DFT results

β-Si3N4(0001) with 6.0 NH2 and 6.0 NH per nm², then modified (NH2 replaced by F: 0.7 per nm²), recoil ejection of SiF from the surface, single trajectory, recoil energy 21.81 eV, whole SiF group kicked along the outward surface normal, 3 Si–N bonds to the surface, group's Si atom 2.32 Å below the topmost atom, 1.50 nm² cell, 0 K by r2SCAN molecular dynamics -> greatest force pulling the SiF back 9.47 eV/Å, rise of the SiF at the greatest force 1.02 Å, angle of its flight from the normal (as the SiF comes clear) 62 degrees, kinetic energy of its lateral motion (as the SiF comes clear) 1.71 eV, kinetic energy of its rotation and vibration (as the SiF comes clear) 0.65 eV, kinetic energy of the slab (as the SiF comes clear) 2.61 eV